A surface Hf atom (bonded to 6 O, and to O of the adsorbate; 3.3 Å below the adsorbate-free surface's top heavy atom) beside intact adsorbed benzaldehyde on amorphous HfO2 with 6.7 OH per nm² (coverage 0.84 per nm²) was studied in r²SCAN ΔSCF on r²SCAN+rVV10 geometries (remark: its lab check passed, but had no case like this; one small patch, and a learned potential made the glass; its calibration, in a metal, may not carry over; less sure for a transition metal in a compound), where its core-level Hf 4f7/2 binding energy (from the vacuum level of the adsorbate-free surface, calibrated to one measured line) equals 20.80 eV.